Q: What does r2SCAN+U ΔSCF, scaled to measurement give for Gd8Lu4Al17Si3O45N3 in P1, #1?
A: The predicted lowest Ce³⁺ 4f → 5d excitation energy is 2.34 eV.